{"formula": "hydroxylated (-111) surface of monoclinic HfO2 with 2.3 terminal and 2.3 bridging OH groups per nm²", "case": "Si atom (in C6H15O3Si; bonded to 3 O, and to 2 O of the surface) of the adsorbed product of the step O-H* + Si(OEt)4 → O-Si(OEt)3* + EtOH, coverage 0.76 per nm²", "xc": "r2SCAN+rVV10", "remark": "the product may have lower forms", "shortest bond length Si-O [Å]": 1.67, "longest bond length Si-O [Å]": 1.74, "shortest bond length Si-O (to the surface) [Å]": 1.64, "longest bond length Si-O (to the surface) [Å]": 1.85, "height above the adsorbate-free surface's top heavy atom [Å]": 0.5}
{"formula": "gaseous S(OH)2", "case": "name: dihydroxosulfur", "xc": "CCSD(T)//ωB97X-D3(BJ)", "remark": "not checked against measurements; spin-contaminated; the ion is at best metastable", "anion vertical detachment energy [eV]": 2.37}
{"formula": "InGaZnO4 (amorphous, quench rate = 270 K/ps)", "case": "O atom (bonded to 1 In, 2 Ga and 1 Zn; 3.04 Å from the defect) at an O vacancy (charge 0; the missing O was bonded to 1 In, 1 Ga and 1 Zn; nearest metals Ga at 1.6 Å, In at 2.4 Å, Zn at 2.5 Å, Zn at 2.8 Å and In at 3.0 Å)", "xc": "r2SCAN", "remark": "not checked against measurements; a learned potential made the glass; it may ionize in a larger cell; with the core hole its sign may differ", "initial-state O 1s binding-energy shift (relative to its element's mean in the defect-free film) [eV]": 0.37, "initial-state O 1s binding-energy shift (relative to the same atom without the defect) [eV]": 0.08}
{"formula": "gaseous Mo(acac)2(OH)2", "case": "acac: acetylacetonate", "xc": "ωB97X-V", "dipole moment [D]": 3.67}
{"formula": "AlN", "case": "vanadium at the Al position, charge +2", "xc": "r2SCAN", "on-site force constant of V (softest direction) [eV/Å²]": 33.0, "on-site force constant of V (intermediate direction) [eV/Å²]": 38.6, "on-site force constant of V (stiffest direction) [eV/Å²]": 38.6}
{"formula": "clean Ge(100)-p(2×2) surface with asymmetric dimers", "case": "N atom (in F2N; bonded to 2 F, and to Ge of the surface) of reacted NF3 (split into F2N (on Ge) and F (on Ge)), coverage 0.78 per nm²", "xc": "r2SCAN ΔSCF on r2SCAN+rVV10 geometries", "remark": "not checked against measurements; other products may be lower; less sure, as electrons probably drifted into a level that the hole pulls down", "core-level N 1s binding-energy shift (relative to N bonded to 3 F in gaseous NF3) [eV]": -8.04, "final-state (screening) part of the N 1s shift (relative to N bonded to 3 F in gaseous NF3) [eV]": -3.91}
{"formula": "amorphous In-Ga-Zn-O (In:Ga:Zn = 2:1:3)", "case": "O atom (bonded to 1 In, 1 Ga and 2 Zn; 3.45 Å from the defect) at interstitial H (charge -1; as a hydroxyl; nearest metals Zn at 2.4 Å, Zn at 2.6 Å, In at 2.7 Å, In at 2.7 Å and Zn at 2.8 Å)", "xc": "HSE06 on r2SCAN geometries", "remark": "such values missed their lab check; a learned potential made the glass; it may ionize in a larger cell; metals trap two of the electrons, and in HSE06 such forms are almost never as stable as charge +1; includes a lasting rearrangement of the glass", "quadrupole coupling C_Q of ¹⁷O [MHz]": 3.59}
{"formula": "molybdenite (MoS2)", "sg": "#194", "case": "C_Mo defect", "xc": "DD-RSH-CAM", "emission width at 300 K (electron capture at charge 0) [eV]": 0.16}
{"formula": "amorphous In2O3", "case": "In atom (bonded to 5 O at 2.09 to 2.17 Å) (the higher in coupling of 2 such), defect-free, quenched sample 3", "xc": "r2SCAN", "remark": "such values missed their lab check, which had only other elements; a learned potential made the glass", "quadrupole coupling C_Q of ¹¹⁵In [MHz]": 128, "field-gradient asymmetry η": 0.81}
{"formula": "NH2/NH-terminated β-Si3N4(0001) (6.0 NH2 nm⁻², 6.0 NH nm⁻²)", "case": "band of the antisymmetric N-H stretch of hydrogen-bonded NH2 bonded to Si (one mode per cell) at the reacting site after the step Mo(CO)6 → Mo(CO)5* + CO, 1.5 nm² cell", "xc": "PBEsol", "remark": "such values missed their lab check in r2SCAN+rVV10; the product may have lower forms", "harmonic wavenumber [cm-1]": 3495}
{"formula": "gas-phase dissociative electron attachment e⁻ + SnH3(NMe2) → SnH2(NMe2)⁻ + H", "xc": "B2GP-PLYP-D3(BJ)//ωB97X-D3(BJ)", "remark": "not checked against measurements", "thermochemical threshold energy at 0 K [eV]": 1.07}
{"formula": "Si", "case": "Hf_Si defect, in its lowest form at each charge", "xc": "HSE06", "isotropic principal value of the elastic dipole (positive if it expands the crystal) (charge 0) [eV]": 9.3}
{"formula": "zinc-blende GeSi", "case": "Ni_Ge defect, ordered model, neutral", "xc": "PBEsol (partly with r2SCAN force constants) + T-matrix and Boltzmann transport", "remark": "the same calculation in r2SCAN missed its lab check; rough, as its electronic state depends on the k-points; the real, disordered material conducts heat much less well; the force constants are rough", "lattice thermal conductivity at 300 K (1e17 defects/cm³) [W/(m K)]": 106, "lattice thermal conductivity at 300 K (1e18 defects/cm³) [W/(m K)]": 92.6, "lattice thermal conductivity at 300 K (1e19 defects/cm³) [W/(m K)]": 61.7, "lattice thermal conductivity at 300 K (1e20 defects/cm³) [W/(m K)]": 25.5}
{"formula": "bare Co(0001)", "case": "reaction C6H17N2Si* + H2O → SiMe2(NMe2)2 + OH* at a full inhibitor layer of bis(dimethylamino)dimethylsilane (bound by SiMe2(NMe2)2 → SiC6H17N2* + ½ H2; 0.7 per nm²), 1.47 nm² cell, gas at 10 Pa", "xc": "transition-state theory on r2SCAN+rVV10", "remark": "this method missed its lab check on layers' densities and losses", "log10 of the rate constant of desorption of the gaseous product in s⁻¹ (250 °C)": 7.2, "log10 of the reaction probability per collision (250 °C)": -8.5}
{"formula": "CH3CHC(O)CHCHCHCH/Rh(111) adsorption system", "xc": "optB88-vdW//rev-vdW-DF2", "remark": "the same calculation in rev-vdW-DF2 missed its lab check", "formation energy (against CH4(g), H2O(g) and H2(g)) [eV]": 5.55}
{"formula": "alpha-quartz SiO2", "sg": "#154", "case": "Pt_Si defect, net spin 1 μB at charge -1 and 0 μB at charge -2, in a metastable form at charge -2", "xc": "r2SCAN", "remark": "such values missed their lab check", "emission width at 0 K (electron capture at charge -1) [eV]": 0.58, "emission width at 0 K (hole capture at charge -2) [eV]": 0.54}